Simulation summary

At the RPBE ΔSCF on r2SCAN+rVV10 geometries level, a surface Cu atom (bonded to 8 Cu, and to Cl of the adsorbate; 0.1 Å above the adsorbate-free surface's top heavy atom) beside intact adsorbed SiMe3Cl on adsorbate-free Cu (100) facet (coverage 0.99 × 10¹⁴ cm⁻²) (remark: its lab check passed, but had no case like this) shows a Cu 2p3/2 BE (vs. E_F, one-point calibration to experiment) of 932.48 eV and a Cu 2p3/2 binding energy shift relative to the substrate peak of -0.33 eV.